Calculated properties

Formula & System & Theory & Remark & Vertical emission energy if radiative (hole capture at charge -1) [eV] \\
\hline
monoclinic HfO2 & rhodium in an interstitial position, net spin moment: 1 μB for charge 0, 0 μB for charge -1 & HSE06 & one charge is never the lowest (negative U); the host also self-traps holes; such energies were too low in their lab check & 2.83 \\